Simulation summary

r2SCAN predicts that Rb2KTeF [P4/mmm, #123] has a static εr of 9.
PBEsol gives rhombohedral BiAlO3 (+1.6% biaxial strain in the (11-20) plane) a static εr of 48. In experiments on unstrained BiAlO3 (rhombohedral, R3c), the static permittivity is 94.2 (ceramic, 298 K).
r2SCAN+D3(BJ)-ATM predicts that NaLi2O3 [R32] has a static εr of 15.
PBEsol predicts that RbGaH4 [F-43m, #216] has a static εr of 6.
PBEsol gives KHCl2 [R-3m, #166] a static εr of 7.
PBEsol predicts that Sn3NO4F3 [R3] has a static εr of 15.
PBEsol predicts that CaAl2O4 [P21/m, #11] (+2.4% uniaxial strain along [100], other dimensions held) has a static εr of 11.
PBEsol predicts that cotunnite HfO2 (-3% uniaxial strain along [010], other dimensions held) has a static εr of 23. Experiment gives unstrained HfO2 (phase not stated) a static permittivity of 25 (298 K).
PBEsol gives MgCd4S2Se3 [Imm2, #44] (+3% biaxial strain in the (001) plane) (remark: doubtful) a static εr of 10.
r2SCAN gives Na2LiAg3C6 [R32, #155] (+0.75% uniaxial strain along [11-20]) a static εr of 5.
PBEsol gives LiZrRuBi [F-43m, #216] (remark: doubtful) a static εr of 37.
r2SCAN predicts that LiTaSe3 [R3c, #161] (remark: doubtful: the cells may differ in a second way, such as a distortion that only some of them made, so their differences needn't come from the stated change) has a static εr of 40.